Calculations on a neutral missing titanium atom (v_Ti) in TiK₂Cl₄ (Pbam, #55) with r²SCAN+U yield a ΔM_tot per vacancy of 0.00 Bohr magnetons.
With r2SCAN meta-GGA, we obtain for Mn₅Si (C2/m, #12) a theoretical density of 6.69 g/cm³, an energy relative to the most stable decomposition products of 59 meV per atom, an atomisation energy per atom of 3.60 eV atom⁻¹ and a density of states at the Fermi level of 0.53 per eV per atom.